Q: What does r2SCAN+rVV10 give for tetragonal BaLa2Se4 (space group I-42d)?
A: The shortest La–Se bond length is 3.02 Å and the shortest Ba–Se bond length is 3.20 Å.